DFT results

GAM gives a substitutional iodine impurity at the sulfur site (I_S) (site 2 of 2) in 3R-molybdenum(IV) sulfide (R3m) (1-in-32 replacement) a net spin moment of the cell of 0.999 μB and a largest spin moment on one atom of 0.217 μB.
r²SCAN predicts that a substitutional rhenium impurity at the antimony site (Re_Sb) (next to 6 Se) in rhombohedral Sb2Se2Te (R3m) (7.14% Re doping) has a net spin moment of the cell of 2 μB and a largest spin moment on one atom of 1.283 μB.
mBJ gives a substitutional lithium impurity at the iron site (Li_Fe) (site 1 of 2) in β-iron disilicide (1-in-8 replacement) a net spin moment of the cell of 0.999 μB and a largest spin moment on one atom of 0.259 μB.
GGA-PBEsol predicts that a neutral Mo-on-Se antisite (3-fold site) in Chevrel phase CeMo6Se8 (R-3) (30-atom cell) (remark: doubtful: the moment doesn't fit the electron count, so bands are partly filled on this k-mesh) has a net spin moment of the cell of 1.424 μB and a largest spin moment on one atom of 0.588 μB.
GGA-PBEsol gives a substitutional iodine impurity at the selenium site (I_Se) (site 1 of 3) in triclinic ordered RbSbS0.5Se1.5 (P1) (1-in-12 replacement) a net spin moment of the cell of 1 μB and a largest spin moment on one atom of 0.258 μB.
GGA-PBEsol predicts that a neutral aluminum-site vacancy (V_Al) (site 2 of 3) in monoclinic ordered In0.5Ga0.125Al0.375N (Cm) (supercell size: 32 atoms) (remark: doubtful: the cell, or its vacuum, may be too small for this result) has a net spin moment of the cell of 1 μB and a largest spin moment on one atom of 0.468 μB.
N12 gives a neutral iron antisite on the calcium site (Fe_Ca) in monoclinic CaFeTaO5 (C2/c) (supercell size: 32 atoms) a net spin moment of the cell of 4.002 μB and a largest spin moment on one atom of 3.712 μB.
r²SCAN+rVV10 gives Cl substituting for S (site 3 of 3) in ZrPtS3Se (P3m1) (1 in 12) (remark: doubtful) a net spin moment of the cell of 0.333 μB and a largest spin moment on one atom of 0.057 μB.